Computed values

crystal	case	method	remark	result
amorphous HfO2 with 6.7 OH per nm²	reaction [C6H6N]* + GaCl3 → Cl* + [C6H6N]GaCl2 at a full inhibitor layer of aniline (bound by aniline + OH* → C6H6N* + H2O; 4.2 per nm²), less one molecule per cell,, 1.19 nm² cell	optB88-vdW//r2SCAN+rVV10	not checked against measurements; in the adsorbed product the ligand only bridges to the surface; one patch of a glass that a learned potential made	reaction energy (from the separated reactants to the adsorbed products) -0.99 eV
amorphous MoO3 with 4.1 OH per nm² (a model of molybdenum's native oxide)	reaction Ru(EtCp)2 → C14H17Ru* + H* (by C-H scission; Ru(EtCp)2 = bis(ethylcyclopentadienyl)ruthenium) at a full inhibitor layer of 3-hexyne (bound by hexyne + H* → C6H11*; 2.7 per nm²), 1.46 nm² cell	rev-vdW-DF2//r2SCAN+rVV10	not checked against measurements; one patch of a glass that a learned potential made	reaction energy (from the separated reactants to the adsorbed products) 0.12 eV
TiN (100), bare	reaction [C4H9S]* + TiI4 → I* + [C4H9S]TiI3* at a full inhibitor layer of butanethiol (bound by BuSH → C4H9S* + ½ H2; 5.6 per nm²), less one molecule per cell,, 1.78 nm² cell	r2SCAN+rVV10	not checked against measurements; in the adsorbed product the ligand only bridges to the surface; other bonds change too; the reference layer relaxed to a lower form	reaction energy (from the separated reactants to the adsorbed products) 0.55 eV
a-SiO2 with a surface OH coverage of 4.1 per nm²	reaction O-H* + RuCpEt(CO)2 → O-RuEt(CO)2* + CpH (RuCpEt(CO)2 = dicarbonyl(cyclopentadienyl)(ethyl)ruthenium) at a full inhibitor layer of bis(dimethylamino)dimethylsilane (bound by SiMe2(NMe2)2 + H* → SiC4H12N* + C2H7N; 2.1 per nm²), 1.45 nm² cell	HSE06-D3(BJ)//r2SCAN+rVV10	not checked against measurements; one patch of a glass that a learned potential made; the slab has a lower form	reaction energy (from the separated reactants to the adsorbed products) 1.74 eV
H-capped germanium (100)-(2×1) surface, one H on each atom of the dimers	reaction MoO2Cl2 → MoO2Cl* + Cl*, 1.28 nm² cell	HSE06-D3(BJ)//r2SCAN+rVV10	not checked against measurements	reaction energy (from the separated reactants to the adsorbed products, with the surface annealed) -0.22 eV
clean (110) surface of tungsten	reaction [C2H5S]* + Hf(NMe2)4 → NMe2* + [C2H5S]Hf(NMe2)3 (Hf(NMe2)4 = tetrakis(dimethylamido)hafnium) at a full inhibitor layer of diethyl disulfide (bound by Et2S2 → 2 C2H5S*; 2.7 per nm²), 1.48 nm² cell	optB88-vdW//r2SCAN+rVV10	not checked against measurements	reaction energy (from the separated reactants to the adsorbed products) 0.47 eV; reaction energy (from the separated reactants to the separated products) 0.88 eV
bare Ru(0001)	reaction Ru(EtCp)2 → C14H17Ru* + H* (by C-H scission; Ru(EtCp)2 = bis(ethylcyclopentadienyl)ruthenium) at a full inhibitor layer of p-toluidine (bound by toluidine → C7H8N* + ½ H2; 1.9 per nm²), less one molecule per cell,, 1.57 nm² cell	r2SCAN+rVV10	not checked against measurements	reaction energy (from the separated reactants to the adsorbed products) -2.17 eV
bare Ir(111)	reaction HfCp(NMe2)3 → Hf(NMe2)3* + C5H5* (HfCp(NMe2)3 = (cyclopentadienyl)tris(dimethylamido)hafnium), 1.02 nm² cell	optB88-vdW//r2SCAN+rVV10	not checked against measurements	reaction energy (from the separated reactants to the adsorbed products) -2.84 eV
bare NiSi(010), in the setting Pnma, whose b is the shortest axis	reaction MoO2Cl2 → MoO2Cl* + Cl* at a full inhibitor layer of butanethiol (bound by BuSH → C4H9S* + H*; 4.4 per nm²), less one molecule per cell,, 1.13 nm² cell	r2SCAN+rVV10	not checked against measurements; the reference layer relaxed to a lower form; the slab has a lower form	reaction energy (from the separated reactants to the adsorbed products) -2.74 eV
bare TaN(100) (cubic, distorted)	reaction HfCl4 → HfCl3* + Cl* at a full inhibitor layer of pyridine (bound by pyridine → C5H4N* + ½ H2; 5.2 per nm²), 1.54 nm² cell	r2SCAN+rVV10	not checked against measurements; the ideal slab's distortion is peculiar to this cell; the reference layer relaxed to a lower form	reaction energy (from the separated reactants to the adsorbed products) 1.38 eV
clean (0001) surface of cobalt	reaction CoCp(CO)2 → Co(CO)2* + C5H5* (CoCp(CO)2 = dicarbonyl(cyclopentadienyl)cobalt) at a full inhibitor layer of aniline (bound by aniline → C6H6N* + ½ H2; 2.0 per nm²), less one molecule per cell,, 1.47 nm² cell	rev-vdW-DF2//r2SCAN+rVV10	not checked against measurements; other bonds change too	reaction energy (from the separated reactants to the adsorbed products) -1.84 eV
disordered RuO2 layer on Ru(0001), with 3.8 OH per nm² (a model of ruthenium's native oxide)	reaction Ti(NMe2)4 → Ti(NMe2)3* + NMe2* (Ti(NMe2)4 = tetrakis(dimethylamido)titanium), 1.57 nm² cell	r2SCAN+rVV10	not checked against measurements; one patch of a glass that a learned potential made; other bonds change too	reaction energy (from the separated reactants to the adsorbed products, with the surface annealed) -2.72 eV
Cu2O(100) with 5.6 bridging OH per nm² (a model of copper's native oxide), carrying the product of O-H* + RuCpEt(CO)2 → O-RuEt(CO)2* + CpH	reaction RuEt(CO)2* + H2 → RuH(CO)2* + C2H6, 1.43 nm² cell	r2SCAN+rVV10	not checked against measurements; its electronic state is in doubt; the path was followed in a higher electronic state; the precursor's own reaction is doubtful	reaction energy (from the separated reactants to the adsorbed products) -0.01 eV; desorption energy of the gaseous product 0.34 eV
bare Cu(111)	reaction Si(OH)(OtBu)3 → C12H27O4Si* + H* (by C-H scission; Si(OH)(OtBu)3 = tris(tert-butoxy)(hydroxy)silane), 1.48 nm² cell	r2SCAN+rVV10	not checked against measurements	reaction energy (from the separated reactants to the adsorbed products, with the surface annealed) -0.69 eV
amorphous InGaZnO4 with 6.9 OH per nm²	reaction O-H* + Ru(EtCp)2 → O-Ru(EtCp)* + EtCpH (Ru(EtCp)2 = bis(ethylcyclopentadienyl)ruthenium) at a full inhibitor layer of aniline (bound by aniline + OH* → C6H6N* + H2O; 4.3 per nm²), 1.16 nm² cell	HSE06-D3(BJ)//r2SCAN+rVV10	not checked against measurements; one patch of a glass that a learned potential made; the slab has a lower form	reaction energy (from the separated reactants to the adsorbed products) 3.31 eV; reaction energy (from the separated reactants to the separated products) 2.90 eV
H-covered Si0.5Ge0.5(100)-(2×1) in which both atoms of every dimer carry one H each	reaction Si-H* + SiH3Cl → Si-Cl* + SiH4, 1.22 nm² cell	rev-vdW-DF2//r2SCAN+rVV10	not checked against measurements; one random arrangement of the alloy	reaction energy (from the separated reactants to the adsorbed products) -0.26 eV; reaction energy (from the separated reactants to the separated products) -0.11 eV; desorption energy of the gaseous product 0.15 eV